Calculated properties

| crystal | case | theory | remark | result |
|---|---|---|---|---|
| Si(100)-(2×1), with one H on each dimer atom | reaction Si-H* + GaEt3 → Si-Et* + GaHEt2 (ligand's swap with surface hydrogen), 1.18 nm² cell | r2SCAN+rVV10 | - | change in outward dipole moment per cell from the initial surface to the transition state 0.19 e Å; TS partial charge on the reacting Si atom (Hirshfeld partitioning) 0.12 e; TS partial charge on the reacting H atom (Hirshfeld partitioning) -0.09 e; TS partial charge on the reacting Ga atom (Hirshfeld partitioning) 0.33 e; TS partial charge on the reacting C atom (Hirshfeld partitioning) -0.14 e; μ_after − μ_before for the surface in this step (per cell, outward component, without any gaseous product) 0.13 e Å |
| α-quartz SiO2 (10-10) slab, vicinal silanol coverage 7.6 nm⁻² | etch step (*O)3SiF + H2O(g) → (*O)2SiF(OH) + *OH (H2O breaking the Si-O back bond), 1.31 nm² cell | r2SCAN+rVV10 | - | change in outward dipole moment per cell from the initial surface to the adsorbed products 0.09 e Å |
| H-covered diamond(111) | neutral P atom on C's site, 0.88 nm² cell | r2SCAN+rVV10 | a carrier lies partly on the slab's underside | change in the cell's outward dipole (with P in the top atomic layer, from the slab with P in the eighth atomic layer) -0.22 e Å; change in the cell's outward dipole (with P in the top atomic layer, without that site's H, from the slab with P in the eighth atomic layer) -0.20 e Å |
| clean bixbyite-type Y2O3(111) | etch step *OH + *OH → *O + H2O(g) (H2O forming from OH and a neighbouring OH; once the site has reacted with 2 HCl), 1.94 nm² cell | r2SCAN+rVV10 | the saddle may be that of another motion | change in outward dipole moment per cell from the initial surface to the transition state -0.04 e Å |